Calculated properties

At the GGA-PBEsol level, trigonal indium gallium aluminum phosphide InGaAl2P4 in P3m1, #156 (+1.5% (0001) biaxial strain) shows a relative change in the (0001) interplanar spacing of -0.719 %. At the GGA-PBE level, wurtzite magnesium telluride in P6_3mc, #186 (+1% (0001) biaxial strain) shows a relative change in the (0001) interplanar spacing of -0.831 %. At the GGA-PBEsol level, rhombohedral Ge3Si in R-3m, #166 (+2% (0001) biaxial strain) shows a relative change in the (0001) interplanar spacing of -0.777 %. According to r2SCAN+rVV10, trigonal NbTiSe3Te in P3m1, #156 (-0.75% (0001) biaxial strain) has a relative change in the (0001) interplanar spacing of 0.364 %. According to GGA-PBEsol, hexagonal intermetallic HfCd2 in P6_3/mmc, #194 (-2% (0001) biaxial strain) has a relative change in the (0001) interplanar spacing of 1.529 %. According to GGA-PBEsol, rhombohedral Hg2Zn5S6Te in R3m, #160 (-1% (0001) biaxial strain) has a relative change in the (0001) interplanar spacing of 0.797 %. At the PBE+D3(BJ) level, BiSbSeTe2 in R3m (+2.4% biaxial strain in the (0001) plane) shows a relative change in the (0001) interplanar spacing of -2.672 %. According to r2SCAN meta-GGA, rhombohedral Cs2FCl in R-3m, #166 (+1.2% (0001) biaxial strain) has a relative change in the (0001) interplanar spacing of -1.327 %. According to GGA-PBE, trigonal MoSiC2 in P3m1, #156 (+0.8% (0001) biaxial strain) has a relative change in the (0001) interplanar spacing of -0.433 %. At the GGA-PBE level, wurtzite copper monochloride (-1% (0001) biaxial strain) shows a relative change in the (0001) interplanar spacing of 1.079 %. According to r2SCAN meta-GGA, rhombohedral gallium scandium oxide GaSc3O6 in R3, #146 (+0.5% (0001) biaxial strain) has a relative change in the (0001) interplanar spacing of -0.449 %. At the PBE+D3(BJ) level, trigonal VPtSSe3 in P3m1, #156 (-0.8% (0001) biaxial strain) shows a relative change in the (0001) interplanar spacing of 1.033 %. At the r2SCAN meta-GGA level, rhombohedral Zr2CN in R-3m, #166 (+1% (0001) biaxial strain) shows a relative change in the (0001) interplanar spacing of -0.580 %. According to GGA-PBE, wurtzite ZnS in P63mc (-1.2% biaxial strain in the (0001) plane) has a relative change in the (0001) interplanar spacing of 0.684 %. According to GGA-PBEsol, Mo2CoNiSi2 in R-3m (+2% biaxial strain in the (0001) plane) has a relative change in the (0001) interplanar spacing of -2.070 %. At the r2SCAN meta-GGA level, hexagonal calcium copper phosphide CaCuP in P6_3/mmc, #194 (+1% (0001) biaxial strain) shows a relative change in the (0001) interplanar spacing of -0.698 %. According to PBE+D3(BJ), InGa3Se4 in P3m1 (-1% biaxial strain in the (0001) plane) has a relative change in the (0001) interplanar spacing of 0.617 %. At the GGA-PBE level, trigonal cadmium zinc telluride CdZnTe2 in P3m1, #156 (+1% (0001) biaxial strain) shows a relative change in the (0001) interplanar spacing of -0.593 %. According to PBE+D3(BJ), trigonal Mo3ReS5Se3 in P3m1, #156 (-1.6% (0001) biaxial strain) has a relative change in the (0001) interplanar spacing of 0.669 %. According to r2SCAN meta-GGA, trigonal Al2NP in P3m1, #156 (-2% (0001) biaxial strain) has a relative change in the (0001) interplanar spacing of 0.929 %. According to GGA-PBEsol, rhombohedral Ge4SnSiN8 in R3m, #160 (-0.5% (0001) biaxial strain) has a relative change in the (0001) interplanar spacing of 0.190 %. At the GGA-PBEsol level, rhombohedral Zn2SnGeO6 in R3, #146 (-0.8% (0001) biaxial strain) shows a relative change in the (0001) interplanar spacing of 0.735 %. At the r2SCAN meta-GGA level, Ba3WO6 in R-3 (-0.8% biaxial strain in the (0001) plane) shows a relative change in the (0001) interplanar spacing of 0.988 %. According to DFT-LDA, alpha-quartz silicon(IV) oxide (+1.6% (0001) biaxial strain) has a relative change in the (0001) interplanar spacing of -0.280 %.